Computed values

Formula, Functional, Valence offset (film less substrate) [eV], Conduction offset (film less substrate) [eV]
Fm-3m Xe(111) on P21/c TaON(100), r2SCAN+rVV10 with HSE06 band edges, -0.483, 3.41
film of ScAl3C3(0001) on CaZn2P2(0001), r2SCAN+rVV10 with HSE06 band edges, 0.0693, -0.697
"film of PbS(100) on Li3P(10-11), fit 2", r2SCAN+rVV10 with HSE06 band edges, 0.0940, -0.748
film of AlWO4(20-1) on CuGaSe2(101), r2SCAN+rVV10 with HSE06 band edges, -1.40, -0.435
film of Si(100) on BeO2H2(011), r2SCAN+rVV10 with HSE06 band edges, 4.45, -2.04
film of trigonal La2O3(01-11) on Cu2ZnGeS4(001), r2SCAN+rVV10 with HSE06 band edges, -1.93, 1.69
C2/m Ga2O3(100) on P4/nmm LaCuOSe(100), r2SCAN+rVV10 with HSE06 band edges, -3.05, -1.51
film of Ca5P3O12F(0001) on BaAgSb(0001), r2SCAN+rVV10 with HSE06 band edges, -5.72, 1.47
film of GeS(100) on AgInS2(110), r2SCAN+rVV10 with HSE06 band edges, 0.655, 0.890
film of Bi2TeO6(010) on trigonal Si3N4(10-10), r2SCAN+rVV10 with HSE06 band edges, -0.990, -4.17
film of TiO2(112) [I4_1/amd] on TlBr(100), r2SCAN+rVV10 with HSE06 band edges, -3.19, -1.45
"film of SrMg2Sb2(0001) on Ca4P2O(110), fit 2", r2SCAN+rVV10 with HSE06 band edges, 0.587, -0.154
film of PbI2(0001) [4H polytype] on VS4(11-1), r2SCAN+rVV10 with HSE06 band edges, -1.15, -0.508
"film of YNiSb(100) on Si(100), fit 2", r2SCAN+rVV10 with HSE06 band edges, 0.409, -0.306
Cc Ga2Se3(010) on Pm-3m SrTiO3(110), r2SCAN+rVV10 with HSE06 band edges, 2.38, 1.10
film of CaO2(001) on WO3(001), r2SCAN+rVV10 with HSE06 band edges, 0.856, 4.30